Computed values

We ran PET-OMat-S (machine-learned potential) on Mg2Pb2SnS5 [R3m] and found that its elastic constant C44 is 41.13 GPa, its Poisson's ratio (Hill average) is 0.276, its longitudinal speed of sound in a polycrystal is 4.327 km/s, its transverse speed of sound in a polycrystal is 2.406 km/s and its elastic Debye temperature is 281.1 K. When a neutral S interstitial in MgScS2 [R-3m] (28-atom cell) is calculated with DFT (r2SCAN), the largest shift of a host atom is 0.627 Å. We ran hybrid DFT (HSE06) on a tin-on-silicon substitution (Sn_Si) in BeAg₂SiTe₄ [I4̄] (sublattice concentration 1/4) and found that its calculated widest gap near the Fermi level is 1.502 eV and its calculated gap between filled and empty levels is 1.502 eV. When a carbon-on-nitrogen substitution (C_N) in WN [Pm3̄m] (sublattice concentration 1/12) is calculated with hybrid DFT (HSE06), the substitution energy is 2.20 eV. When Pb₂CdS₃(001) [Immm] (slab thickness = 18.2 Å) is calculated with hybrid DFT (HSE06), the calculated smallest direct gap is 1.518 eV. When SrCa₂Zn₂ [C2/m] is calculated with vdW-DF2, the density of states within about 0.4 eV of the Fermi level is 0.870 states/eV per atom. When chalcopyrite ZnGeAs2 [I-42d] is calculated with r²SCANh, the calculated widest gap near the Fermi level is 1.031 eV and the calculated gap between filled and empty levels is 1.031 eV. Experiment gives it a band gap of 1.15 eV (chalcopyrite, at Γ). When Mn₄FeNi₅(110) [P4/mmm] (slab thickness = 7.7 Å) is calculated with DFT (r2SCAN), the magnetic moment is 2.27 μB per atom.